DFT results

When Cu$_{2}$HfS$_{2}$Se in No. 12 is calculated with DFT-PBEsol, the transverse speed of sound in a polycrystal is 1.899 km/s and the elastic Debye temperature is 236.2 K.
We ran DFT (r2SCAN) on the (001) surface plane of Nb$_{2}$W in No. 139 (t$_{film}$ = 9.7 Å) and found that its mean distance to the nearest neighbour is 2.745 Å, its distance between the film's outermost nuclei is 7.956 Å and its shortest distance between two atoms is 2.722 Å.
We ran DFT (r2SCAN) on O substituting for N (site 3 of 3) in Hf6TiC4N3 in R3m (1 in 12) and found that its lattice constant a is 3.227 Å, its lattice constant c is 55.08 Å, its mean distance from the doped site to its 6 nearest neighbours is 2.355 Å and its change in volume per atom is 0.074 %.
We ran rVV10 on ordered Ta$_{0.25}$Nb$_{0.75}$Se$_{2}$ in No. 164 and found that its volume is 22.8 Å³ per atom.
We ran PET-OMat-S (machine-learned potential) on Cr2Mn3Al in P4/mmm and found that its formation energy is -0.15 eV per atom.
When the (110) surface of TiNbCN in I41md (4.6 Å film) is calculated with DFT (r2SCAN), the work function is 3.64 eV.
When Pt substituting for Rh (site 2 of 3) in Sr2Rh4InAs3 in C222 (1 in 12) is calculated with DFT (r2SCAN), the substitution energy is 0.34 eV.
When ordered W$_{0.5}$Mo$_{1.5}$C in No. 3 is calculated with HSEsol, the density of states within about 0.4 eV of the Fermi level is 0.431 states/eV per atom.
When Ba$_{3}$NbSn$_{2}$O$_{9}$ in No. 164 is calculated with DFT (r2SCAN), the formation energy is -2.68 eV per atom.
We ran DFT-PBEsol on Ni replacing Ru (Ni$_\text{Ru}$) in RuCo$_{6}$ in No. 166 (14.3% Ni substitution) and found that its density of states within about 0.4 eV of the Fermi level is 1.258 states/eV per atom, its spin polarisation near the Fermi level is -41.41 %, its net spin moment of the cell is 64.71 μB and its largest spin moment on one atom is 1.683 μB.
When the (100) surface plane of Cd$_{2}$HgTe$_{3}$ in No. 31 (t$_{film}$ = 4.6 Å) is calculated with optB88-vdW, the theoretical smallest direct gap is 1.886 eV.
When P substituting for Si (site 8 of 10) in SnGeSi10 in Pmm2 (1 in 20) is calculated with DFT (LDA) (remark: doubtful: it includes the strain energy of another functional's geometry), the substitution energy is 0.06 eV.